Calculated properties

## F + SiH₃N(CH₃)₂ → HF + SiH₂N(CH₃)₂ (abstraction, gas phase)
r²SCAN-D4 on a saddle from the learned potential OrbMol-v2 results
remark: not checked against measurements; DFT didn't confirm this saddle
TS electronic energy relative to isolated reactants (doublet surface): -0.3 kJ/mol

## Ni(CO)₃ + N₂H₄ → Ni(NH₂)₂(CO)₃ (gas phase, oxidative addition)
ωB97M-V on a saddle from the learned potential OrbMol-v2 results
remark: not checked against measurements; DFT didn't confirm this saddle
transition-state electronic energy relative to the separated reactants, triplet path: 270.6 kJ/mol

## the gas-phase oxidative addition Ni(PF3)3 + CH4 → NiH(CH3)(PF3)3
r²SCAN-D4 on a saddle from the learned potential OrbMol-v2 results
remark: not checked against measurements; DFT didn't confirm this saddle
singlet transition-state energy without ZPE relative to the free reactants: 90.7 kJ/mol

## the gas-phase oxidative addition TaHCp2 + PH3 → TaH2(PH2)Cp2
PW6B95-D3(BJ) on a saddle from the learned potential OrbMol-v2 results
remark: not checked against measurements; DFT didn't confirm this saddle; strong spin-orbit coupling is left out
transition-state electronic energy relative to the separated reactants, triplet path: 141.6 kJ/mol

## RuCl₄ + N₂H₄ → Ru(NH₂)₂Cl₄ (gas phase, oxidative addition)
PBE0-D3(BJ) on a saddle from the learned potential OrbMol-v2 results
remark: not checked against measurements; DFT didn't confirm this saddle; a ground state's spin is unsure
E_el(TS) − E_el(separated reactants) for singlet step 2 of 2: 97.9 kJ/mol

## gas-phase ligand exchange PtH2(CH3)Cp + AlH3 → PtH3Cp + AlH2(CH3)
ωB97M-V on a saddle from the learned potential OrbMol-v2 results
remark: not checked against measurements; DFT didn't confirm this saddle
E_el(TS) − E_el(separated reactants) for singlet step 2 of 2: -14.8 kJ/mol

## gas-phase protolysis Rh(C2H4)2(acac) + HI → Rh(C2H4)2I + Hacac, Hacac: acetylacetone (enol), acac: acetylacetonate
ωB97M-V on a saddle from the learned potential OrbMol-v2 results
remark: not checked against measurements; DFT didn't confirm this saddle
singlet transition-state energy without ZPE relative to the free reactants: 9.1 kJ/mol

## the gas-phase silylation RhCl3 + Si2Cl6 → Rh(SiCl3)Cl2 + SiCl4
ωB97M-V on a saddle from the learned potential OrbMol-v2 results
remark: not checked against measurements; DFT didn't confirm this saddle; a ground state's spin is unsure
singlet transition-state energy without ZPE relative to the free reactants: 75.1 kJ/mol

## MoBr₄ + CH₃OH → MoH(CH₃O)Br₄ (gas phase, oxidative addition)
r²SCAN-D4 on a saddle from the learned potential OrbMol-v2 results
remark: not checked against measurements; DFT didn't confirm this saddle
transition-state electronic energy relative to the separated reactants, triplet path: 188.5 kJ/mol

## the gas-phase ligand exchange RuOF4 + GeH4 → RuH(O)F3 + GeH3F
PW6B95-D3(BJ) on a saddle from the learned potential OrbMol-v2 results
remark: not checked against measurements; DFT didn't confirm this saddle
singlet transition-state energy without ZPE relative to the free reactants: 23.1 kJ/mol